DFT results

r2SCAN predicts that Mg on Hf's site near the interface of monoclinic HfO2(001) on amorphous SiO2 (distance from interface 2 into m-HfO2: 1.2 Å, site bonded to 7 oxygen atoms) (remark: one site in one model; involves a charge at which the stack's own anions bond to each other; the same calculation in HSE06 missed its lab check) has a (0/-1) charge transition level above the VBM of monoclinic HfO2 of 0.72 eV.